Computed values

Calculations on CdHgSn2S2 (Pm) with DFT-PBEsol yield a density of 6.801 g/cc, a mean nearest-neighbour (NN) spacing of 2.680 angstrom, a mean separation ⟨d⟩ between mercury and its 6 closest neighbors of 3.018 angstrom and a mean separation ⟨d⟩ between cadmium and its 6 closest neighbors of 3.004 angstrom.
With DFT-HSE06, we obtain for Al2Ge2O7 (C2/m) a density of 4.411 g/cc, a mean nearest-neighbour (NN) spacing of 1.764 angstrom, a lattice parameter a of 5.963 angstrom, a lattice constant b of 8.286 angstrom, a cell parameter along the c axis of 4.851 angstrom and a ∠(a, c) of the conventional cell of 102.2 deg.
Calculations on NbNiAs (P-62m) with DFT-r2SCAN yield a density of 8.844 g/cc, a mean nearest-neighbour (NN) spacing of 2.429 angstrom, a lattice parameter a of 6.143 angstrom, a cell parameter along the c axis of 3.905 angstrom and a Nb-site bond length averaged over the 15 nearest neighbours of 2.908 angstrom.
Calculations on Ta2WB6 (R-3m) with DFT-r2SCAN yield a density of 12.49 g/cc, a mean nearest-neighbour (NN) spacing of 1.955 angstrom, a lattice parameter a of 5.291 angstrom, a cell parameter along the c axis of 10.04 angstrom and a Ta-site bond length averaged over the 12 nearest neighbours of 2.435 angstrom.
With DFT-r2SCAN, we obtain for LaNiGe (P4/nmm) a density of 7.140 g/cc, a mean nearest-neighbour (NN) spacing of 2.640 angstrom, a lattice parameter a of 4.272 angstrom, a cell parameter along the c axis of 6.888 angstrom and a Ni-site bond length averaged over the 4 nearest neighbours of 2.466 angstrom.
With DFT-r2SCAN, we obtain for CdMg2S2Se (Cmc21) a density of 3.417 g/cc, a mean nearest-neighbour (NN) spacing of 2.487 angstrom, a lattice parameter a of 12.42 angstrom, a lattice constant b of 7.138 angstrom, a cell parameter along the c axis of 6.668 angstrom and a Mg-site bond length averaged over the 4 nearest neighbours of 2.481 angstrom.
With DFT-HSE06, we obtain for CdZn2Te3 (P3m1) a density of 5.576 g/cc, a mean nearest-neighbour (NN) spacing of 2.687 angstrom, a lattice parameter a of 4.438 angstrom, a cell parameter along the c axis of 10.93 angstrom and a Cd-site bond length averaged over the 4 nearest neighbours of 2.798 angstrom.
With DFT-r2SCAN, we obtain for YHfIrZn (F-43m) a density of 11.35 g/cc, a mean nearest-neighbour (NN) spacing of 2.922 angstrom, a lattice parameter a of 6.748 angstrom and a Hf-site bond length averaged over the 8 nearest neighbours of 2.922 angstrom.